Computed values

Al2O3 (amorphous, 7.2 surface OH per nm²), surface O atom (bonded to 2 H and Al; donating an H bond to O; 0.1 Å below the adsorbate-free surface's top heavy atom) beside reacted MeSO3H (split into CH3O3S (on Al) and H (on O)), at a coverage of 0.90/nm² by r2SCAN ΔSCF on r2SCAN+rVV10 geometries (remark: its lab check passed, but had no case like this; one small patch, and a learned potential made the glass; the surface is metastable, as it has a lower form; other products may be lower) => O 1s core-electron binding energy (CEBE) from the adsorbate-free substrate's vacuum level on a scale anchored to one measured line 539.97 eV, oxygen 1s core-electron binding energy shift (ΔCEBE) from the same level in the substrate 3.94 eV, initial-state part of BE(O 1s) − BE(substrate O 1s) 2.57 eV, ΔBE_final(O 1s) vs. substrate peak 1.37 eV
ferroelectric orthorhombic (Pca2_1) Hf0.5Zr0.5O2 with 4.69% uncompensated oxygen vacancies (per O site), at zero stress, single quasirandom Hf16Zr16O61 supercell without domain walls, tensor axes: 1 long axis, 3 along P (P = 0 in fluorite) by DFT-PBEsol (remark: not checked against measurements) => elastic modulus C44 85 GPa, elastic modulus C55 89 GPa, elastic modulus C66 127 GPa
otherwise H-saturated Si(110) surface, band of the twist of SiH2 bonded to two Si (mixed with the rock of SiH3 bonded to Si; one mode per cell) at the reacting site before the step Si2H5* → SiH* + SiH4(g) (at two bonded surface atoms (Si-Si2H5 and Si-H)), 1.3 nm² per periodic cell by r2SCAN+rVV10 => ω_harm 681 cm^-1, ν̃_harm with H replaced by ²H 499 cm^-1
InP (F-43m) with S on 3.12% of the P sites (6.1×10²⁰ cm⁻³), periodic array of neutral dopants, at the undoped r2SCAN+rVV10 lattice, no spin-orbit coupling by HSE06 on r2SCAN geometries (remark: not checked against measurements) => VBM energy of the doped crystal relative to the pristine VBM, after alignment at the host cores -0.067 eV, unfolded spectral weight of the valence band maximum 98 %, S contribution to the valence band maximum 1.2 %, CBM shift upon doping, with host-core alignment -0.145 eV, CBM spectral weight 96 %, S character at the bottom of the conduction band 2.2 %
L12 Cu3Au by RPBE + Boltzmann transport with electron-phonon scattering (remark: the same calculation in r2SCAN missed its lab check on Hall coefficients for a constant mean free path) => normal Hall coefficient at 295 K (low field, negative for n-type conduction) 0.440 ×10⁻¹⁰ m³/C, phonon-limited μ_H(295 K) 13 cm²/(V s)
aluminum–gadolinium co-doped tetragonal ZrO2 (P42/nmc), on 6.25% and 6.25% of cation sites respectively, with 3.12% of O sites vacant as compensation, fully relaxed Zr28Al2Gd2O62 supercell, one special quasi-random structure by DFT (LDA) (remark: the same calculation in r2SCAN+rVV10 missed its lab check) => mean strain-clamped static permittivity, electronic plus ionic 32.6, minimum principal static dielectric constant (clamped, constant strain) 28.6, second-largest principal static permittivity at constant strain 31.5, largest principal static dielectric constant at fixed strain 37.9
HBr adsorbed on Ge(100)-(2×1), with one Cl on each dimer atom, coverage 0.78 per nm², intact by RPBE-D3//r2SCAN+rVV10 (remark: not checked against measurements) => adsorption energy, defined as E(adsorbate/surface) − E(surface) − E(free adsorbate) -0.16 eV
clean monoclinic ZrO2(-111) surface, etch step *ZrCl + *O + HCl(g) → *ZrCl-Cl + *O-H (HCl splitting its H-Cl bond; once the site has reacted with 1 HCl), 1.33 nm² slab cell by ωB97M-V//r2SCAN+rVV10 (remark: not checked against measurements; a barrierless path may exist; a higher saddle may lie on the way; no saddle was found) => energy barrier from the start of the reaction path 0.25 eV
Si3N4 capped with SiO2, O vacancy (charge +2; 1.4 Å into the amorphous SiO2 from the interface; nearest its centre are Si at 2.3 Å, N at 2.4 Å and O at 2.5 Å) in a stack by PBEsol on HSE06 geometries (remark: atoms' shifts narrowly missed their lab check; one small model of the interface) => defect-induced O 1s XPS binding energy shift in the initial-state approximation for the one atom of the lower-valued of 2 types located 2.8 Å from the center of the defect 1.01 eV, defect-induced O 1s BE shift without final-state effects (one atom 2.8 Å from the defect center, higher signed value of the 2 site types there) 1.10 eV, defect-induced N 1s XPS binding energy shift in the initial-state approximation for the one atom of the lower-valued of 2 types located 3.0 Å from the center of the defect 1.27 eV, defect-induced N 1s BE shift without final-state effects (one atom 3.0 Å from the defect center, higher signed value of the 2 site types there) 1.51 eV, initial-state O 1s BE with the defect minus that without it, for one atom 3.1 Å from the defect center 0.92 eV, defect-induced ΔE_B(Si 2p) (initial state, one atom 3.2 Å from the defect center, 3rd highest of 3 distinct values there) 0.92 eV
amorphous InGaZnO4, O atom (bonded to 2 In, 1 Ga and 1 Zn; 2.79 Å from the defect) at interstitial H (charge +1; as a hydroxyl; nearest metals Zn at 2.2 Å, Zn at 2.4 Å, Zn at 2.7 Å, In at 2.7 Å and In at 2.9 Å) by HSE06 on r2SCAN geometries (remark: such values missed their lab check; a learned potential made the glass) => C_Q(¹⁷O) -3.66 MHz
Si dangling bond (backed by three C) with added NH2 near the interface of SiO2 on the polar faces of 4H-SiC, 4H-SiC(0001) Si-face/SiO2, interface no. 1, 0.8 Å on the semiconductor side by HISS (remark: one site in one model; shallow levels aren't counted; a lower structure may be missing; the passivant also bonds to other atoms) => charge state stable throughout the bandgap of 4H-SiC 0.00 e
GaMe3 adsorbed on bare anatase TiO2(101), coverage 0.86 per nm², intact by HSE06-D3//r2SCAN+rVV10 (remark: not checked against measurements) => adsorption energy, defined as E(adsorbate/surface) − E(surface) − E(free adsorbate) -1.21 eV
ordered Hf0.5Zr0.5O2 [Pc, #7], Cu at the Hf position, polar orthorhombic phase, Hf and Zr in alternate (001) planes, charge -1, spin 1, about C1 symmetry, nucleus: O with 1 Cu at 1.93 Å and 2 Zr at 2.04 to 2.16 Å, 1.93 Å from the atom with the most spin by r2SCAN on HSE06 geometries => ¹⁷O quadrupolar coupling constant C_Q -5.92 MHz, net unpaired spin inside the atomic Voronoi polyhedron 0.246 electrons
dissociation of adsorbed MoCl5 into adsorbed MoCl4 and Cl on NH-precovered Mo(110) (5.3 NH per nm²), slab cell with a surface area of 1.12 nm² by r2SCAN+rVV10//rev-vdW-DF2 (remark: the same calculation in rev-vdW-DF2 missed its lab check on clean surfaces' barriers; the layer rearranges into a higher form than its reference, and a lower one may exist; an adsorbed state may be short-lived; it may split as it lands; further bonds break past the saddle) => forward barrier E_a,fwd, referenced to the adsorbed reactant 0.07 eV
Ga_In in free-standing monolayer InSe by DFT-HSE06 (remark: such sites, shapes and spins missed their lab check) => total spin magnetisation (q = +2) 0.0 μB, distance from Ga to the nearest Se atom, charge state q = +2 2.34 Å, Ga Bader charge, charge state +2 1.07 e, total spin magnetisation (q = +1) 1 μB, distance from Ga to the nearest Se atom, charge state q = +1 2.44 Å, Ga Bader charge, charge state +1 0.80 e
monolayer MoS2, with one top S in 16 missing, etch step HF(g) → F (on 1 Mo) + H (on 2 Mo) (HF splitting its H-F bond, starting over Mo and S), 1.40 nm² cell by r2SCAN+rVV10 => zero-point contribution to the activation barrier measured from the adsorbed reactant -0.12 eV, zero-point energy correction to the TS energy with respect to the isolated reactants -0.09 eV, ΔZPE for reactant adsorption 0.03 eV, zero-point vibrational energy (ZPVE) contribution to the reaction energy from isolated reactants to product 0.02 eV
gas-phase reaction AsH2(OiPr) → AsH + iPrOH by PBE0-D3(BJ) (remark: not checked against measurements; the products need a change of spin) => ΔH‡ (298 K), one step 201.4 kJ mol⁻¹, molar entropy of activation for one step at 298 K and 1 bar 0 J/(mol K)
the gas-phase dissociative ionization e⁻ + IrOI2 → IrI2⁺ + O + 2 e⁻ by CCSD(T)//ωB97X-D3(BJ) (remark: not checked against measurements; some of this molecule's thresholds have a large triples correction; a ground state's spin is unsure) => E_th (thermochemical, 0 K) 13.39 eV
glassy SiO2, one Xe atom, bottleneck geometry for a single cell: centre to nearest atom of the empty glass 2.19 Å, ring composition 7 Si and 7 O, shortest guest–glass separation Xe···O 2.71 Å by r2SCAN+rVV10 (remark: a learned potential made the glass) => hop length d over the migration barrier 4.2 Å, maximum net displacement of a glass atom in the jump over the barrier 0.3 Å, ΔE‡ for that one hop from the shallower to the deeper site (coarser settings) 1.51 eV, energy barrier for that single jump from its lower-energy side at coarser settings 2.67 eV
Mo(HF)(NH)F2* → Mo(NH)F2* + HF* on the Mo/N-terminated β-Mo2N(001) surface by harmonic transition-state theory on optB88-vdW//rev-vdW-DF2 (remark: the same calculation in rev-vdW-DF2 missed its lab check on barriers) => log10 k_f(200 °C) in s⁻¹ 9.6, log10 k_f(300 °C) in s⁻¹ 10.3, log10 k_f(400 °C) in s⁻¹ 10.8, log10 of the backward rate constant in site⁻¹ s⁻¹ at 300 °C and unit coverages 6.2
Cl-covered Cu(100) at a coverage of 3.9 Cl atoms/nm², starting from the clean surface, removal of one surface atom as CuCl(g), 1.01 nm² slab cell by RPBE//r2SCAN+rVV10 (remark: not checked against measurements; an upper bound) => E_removal (easiest site found, any ligands from the surface) 2.79 eV
amorphous mixed oxide of indium, gallium and zinc in the atomic proportions 4:2:3, O atom (bonded to 2 In and 2 Ga; 2.89 Å from the defect) at an O vacancy holding two H (charge +2; as one H on metal and a hydroxyl; the missing O was bonded to 3 In and 1 Zn; nearest metals In at 2.0 Å, Zn at 2.1 Å, In at 2.3 Å, In at 2.7 Å and Ga at 3.1 Å) by HSE06 on r2SCAN geometries (remark: such values missed their lab check; a learned potential made the glass) => C_Q(¹⁷O) 1.55 MHz
the gas-phase dissociative ionization e⁻ + SnMeI → SnMe + I⁺ + 2 e⁻ by ωB97M-V//ωB97X-D3(BJ) (remark: not checked against measurements) => E_th (thermochemical, 0 K) 13.03 eV
hexagonal La2O3, N-H pair (N_O–H_i), charge 0, at a 6-fold site of O, C3v symmetry, local vibrational mode: the highest of 2, mainly a stretch of N-H by DFT-r2SCAN => harmonic vibrational wavenumber 3393 cm^-1, harmonic LVM frequency ω after D-for-H substitution at the defect 2480 cm^-1, harmonic vibrational frequency with the defect's ¹⁴N replaced by ¹⁵N 3386 cm^-1
gas-phase reaction Bi(OMe)3 + H2O → Bi(OH)(OMe)2 + MeOH by transition-state theory on CCSD(T)//PBE0-D3(BJ) (remark: not checked against measurements; the barrier from the reactants' complex may be much higher) => log10 of the rate per molecule in s⁻¹ at a co-reactant partial pressure of 100 Pa and 200 °C -0.1, log10 of the rate per molecule in s⁻¹ at a co-reactant partial pressure of 100 Pa and 300 °C 0.3, log10 of the rate per molecule in s⁻¹ at a co-reactant partial pressure of 100 Pa and 400 °C 0.6
the gas-phase dissociative ionization e⁻ + MoMeF4 → MoF4 + CH3⁺ + 2 e⁻ by B2GP-PLYP-D3(BJ)//ωB97X-D3(BJ) (remark: not checked against measurements) => E_th (thermochemical, 0 K) 11.62 eV
gaseous Ni(dmap), name: (1-dimethylamino-2-propoxo)nickel by ωB97M-V//ωB97X-D3(BJ) (remark: a ground state's spin is unsure) => Ni 4s character of the excess-electron orbital in the relaxed anion 56 %, proportion of the added electron's orbital lying outside the occupied shells of the free atoms at the optimized anion geometry 32 %, rms radius of the added electron's orbital at the anion equilibrium geometry 2.5 Å
interstitial N at the coincidence interface of tetragonal MoSi2(110) with two sheets of graphene, one solute in every 0.71 nm², 4:13 surface cells coincident, 13.9° twist, graphene lattice strained by 2.1% and 1.8% by RPBE+D4 (remark: the same calculation in r2SCAN missed its lab check; an idealized interface, with no sites tried inside the graphene) => Rice-Wang strengthening energy per solute atom (negative if embrittling) with the solute on the graphene fracture surface 5.50 eV
the gas-phase reaction SeH(OSiMe3) → SeH + OSiMe3 by ωB97M(2)//PBE0-D3(BJ) (remark: not checked against measurements) => bond dissociation enthalpy (BDE) at 298 K 270.1 kJ mol⁻¹
oxygen vacancy in amorphous indium–gallium–zinc oxide (In:Ga:Zn atomic ratio 2:3:1) by DFT-r2SCAN (remark: a learned potential made the glass; not checked against measurements) => σ(E_m,min) over sites, single vacancy hop, q = +2 0.45 eV
NiSi [Pnma, #62], Ag diffusing by the vacancy mechanism, replacing silicon, paired with a silicon vacancy, b the shortest and c the longest axis by PBEsol on r2SCAN geometries (remark: not checked against measurements; an upper bound; activation energies built on it missed their lab check) => E_m along [010] 1.37 eV, E_m (3D), upper bound 1.72 eV, highest saddle-point energy for solute jumps, relative to the most stable solute–vacancy pair 0.43 eV
otherwise H-covered 4H-SiC(000-1) with bilayer steps, reaction H2O(g) → OH* + H* (dissociative adsorption; OH goes to the Si atom and H to the C atom) at an atom of a step's edge and a top atom bonded to it (bare Si and bare C), 2.62 nm² cell by RPBE//r2SCAN+rVV10 (remark: r2SCAN+rVV10 missed its lab check on barriers) => activation energy from the adsorbed state 0.06 eV, apparent barrier referenced to separated reactants -0.25 eV, energy barrier of the reverse step 2.86 eV